Calculated properties

When PdTiZr (space group #107) is calculated with MACE-MPA-0 (machine-learned potential), the isotropic shear modulus μ (Hill approximation) is 36.96 GPa, the E_Hill is 100.7 GPa, the elastic stiffness constant C11 is 175.9 GPa, the elastic stiffness constant C12 is 85.32 GPa, the elastic stiffness constant C13 is 109.0 GPa and the elastic stiffness constant C33 is 141.2 GPa.
We ran PET-MAD-S 1.6 (machine-learned potential) on ordered Si0.5Ge0.4Sn0.1 (space group #5) and found that its isotropic shear modulus μ (Hill approximation) is 45.34 GPa, its E_Hill is 112.7 GPa, its ν (Hill average) is 0.243 and its empirical Vickers hardness estimate is 6.846 GPa.
When GaInS3 (space group #9) is calculated with PET-OMat-S+D3(BJ) (machine-learned potential), the isotropic shear modulus μ (Hill approximation) is 18.86 GPa, the E_Hill is 47.05 GPa, the maximum phonon frequency at Γ (simulation cell) is 380.4 1/cm, the ν (Hill average) is 0.247, the longitudinal sound velocity vl (polycrystalline) is 3.775 km/s and the aggregate shear-wave velocity VS is 2.187 km/s.
We ran PET-MAD-S 1.6+D3(BJ) (machine-learned potential) on ordered Si0.75Ge0.25S2 (space group #1) and found that its isotropic shear modulus μ (Hill approximation) is 10.97 GPa, its E_Hill is 27.39 GPa, its maximum phonon frequency at Γ (simulation cell) is 583.6 1/cm, its mixing energy relative to SiS2 and GeS2 in the P21/c structure is 0.654 meV per atom and its ν (Hill average) is 0.248.
We ran PET-MAD-S 1.6 (machine-learned potential) on ordered Sc2Te0.25S0.75 (space group #107) and found that its isotropic shear modulus μ (Hill approximation) is 31.67 GPa, its E_Hill is 81.17 GPa, its maximum phonon frequency at Γ (simulation cell) is 290.8 1/cm, its ν (Hill average) is 0.281, its longitudinal sound velocity vl (polycrystalline) is 5.328 km/s and its aggregate shear-wave velocity VS is 2.939 km/s.
We ran PET-OMat-S (machine-learned potential) on ZnIn2Se4 (zinc indium selenide) (space group #111) and found that its isotropic shear modulus μ (Hill approximation) is 18.17 GPa, its E_Hill is 46.28 GPa, its elastic stiffness constant C11 is 48.76 GPa, its elastic stiffness constant C12 is 26.43 GPa, its elastic stiffness constant C13 is 27.32 GPa and its elastic stiffness constant C33 is 47.07 GPa.
We ran PET-OMat-S (machine-learned potential) on CoNi7 (space group Fm-3m) and found that its isotropic shear modulus μ (Hill approximation) is 95.26 GPa, its E_Hill is 245.7 GPa, its elastic stiffness constant C11 is 272.5 GPa, its elastic stiffness constant C12 is 155.8 GPa, its elastic stiffness constant C44 is 132.3 GPa and its maximum phonon frequency at Γ (simulation cell) is 298.2 1/cm.
We ran PET-OMAD-S (machine-learned potential) on As3Ga7InP5 (space group #8) and found that its isotropic shear modulus μ (Hill approximation) is 39.05 GPa, its E_Hill is 98.90 GPa, its ν (Hill average) is 0.267 and its empirical Vickers hardness estimate is 5.896 GPa.
We ran EAM (force field) on Al2Ta3W3 (space group #25) and found that its isotropic shear modulus μ (Hill approximation) is 82.67 GPa, its E_Hill is 219.6 GPa, its maximum phonon frequency at Γ (simulation cell) is 275.6 1/cm, its ν (Hill average) is 0.328, its longitudinal sound velocity vl (polycrystalline) is 4.880 km/s and its aggregate shear-wave velocity VS is 2.469 km/s.
When BaCd2Pd2Sr2 (space group #15) is calculated with PET-OMat-S (machine-learned potential), the isotropic shear modulus μ (Hill approximation) is 12.98 GPa, the E_Hill is 34.28 GPa, the maximum phonon frequency at Γ (simulation cell) is 157.0 1/cm, the mixing energy relative to Ba3Pd2Cd2 and Sr3Pd2Cd2 in the Immm structure is 8.037 meV per atom, the ν (Hill average) is 0.320 and the longitudinal sound velocity vl (polycrystalline) is 2.931 km/s.
When Mg6RhAg (space group I4/mmm) is calculated with PET-OMat-S (machine-learned potential), the isotropic shear modulus μ (Hill approximation) is 26.09 GPa, the E_Hill is 66.91 GPa, the elastic stiffness constant C11 is 98.86 GPa, the elastic stiffness constant C12 is 19.88 GPa, the elastic stiffness constant C13 is 44.17 GPa and the elastic stiffness constant C33 is 54.86 GPa.
When Nb8Ru (space group I4/mmm) is calculated with PET-OMat-S (machine-learned potential), the isotropic shear modulus μ (Hill approximation) is 37.85 GPa, the E_Hill is 106.4 GPa, the elastic stiffness constant C11 is 277.8 GPa, the elastic stiffness constant C12 is 139.8 GPa, the elastic stiffness constant C13 is 142.6 GPa and the elastic stiffness constant C33 is 277.4 GPa.
We ran PBEsol on Mg2Cd3Se2Te3 (space group Cm) and found that its isotropic shear modulus μ (Hill approximation) is 13.89 GPa, its E_Hill is 37.57 GPa, its ν (Hill average) is 0.352, its longitudinal sound velocity vl (polycrystalline) is 3.500 km/s and its aggregate shear-wave velocity VS is 1.671 km/s.
We ran LDA on CaCdMg2Se4 (space group #139) and found that its isotropic shear modulus μ (Hill approximation) is 37.48 GPa, its E_Hill is 94.75 GPa, its elastic stiffness constant C11 is 135.9 GPa, its elastic stiffness constant C12 is 29.27 GPa, its elastic stiffness constant C13 is 33.63 GPa and its elastic stiffness constant C33 is 137.3 GPa.
When Al3As4Ga4InSb4 (space group #8) is calculated with PET-OMAD-S (machine-learned potential), the isotropic shear modulus μ (Hill approximation) is 23.95 GPa, the E_Hill is 61.71 GPa, the maximum phonon frequency at Γ (simulation cell) is 368.9 1/cm, the mixing energy relative to GaAlAsSb and GaInAsSb in the P2/m structure is 0.998 meV per atom, the ν (Hill average) is 0.288 and the empirical Vickers hardness estimate is 3.616 GPa.
When AgAuTa (space group #129) is calculated with PET-MAD-S 1.6 (machine-learned potential), the isotropic shear modulus μ (Hill approximation) is 22.86 GPa, the E_Hill is 64.73 GPa, the elastic stiffness constant C11 is 157.9 GPa, the elastic stiffness constant C12 is 103.9 GPa, the elastic stiffness constant C13 is 114.3 GPa and the elastic stiffness constant C33 is 179.6 GPa.